Calculated properties

vacancy-compensated Sc-doped Pca2₁ HfO2, Sc on 6.25% of cation sites and vacancies on 1.56% of O sites, (111) film, biaxial strain ε = -2%, one quasi-random cation arrangement in a Hf30Sc2O63 cell / r2SCAN+rVV10 / average anion off-centering along the polar direction, relative to the fluorite sites: 0.283 Å
vacancy-compensated Sr-doped Pca2₁ HfO2, Sr on 6.25% of cation sites and vacancies on 3.12% of O sites, (111) film, biaxial strain ε = -2%, one quasi-random cation arrangement in a Hf30Sr2O62 cell / r2SCAN+rVV10 / average anion off-centering along the polar direction, relative to the fluorite sites: 0.278 Å
polar orthorhombic (Pca21) ZrO2 with Ti on 12.5% of the cation sites, (001) film at 0% biaxial strain, one quasi-random Zr28Ti4O64 cell / r2SCAN+rVV10 / average anion off-centering along the polar direction, relative to the fluorite sites: 0.263 Å / (σxx + σyy)/2 with z along the plane normal, tensile positive: -0.2 GPa
vacancy-compensated Be-doped Pca2₁ Hf0.5Zr0.5O2, Be on 3.12% of cation sites and vacancies on 1.56% of O sites, (111) film, biaxial strain ε = -2%, one quasi-random cation arrangement in a Zr16Hf15BeO63 cell / r2SCAN+rVV10 / average anion off-centering along the polar direction, relative to the fluorite sites: 0.261 Å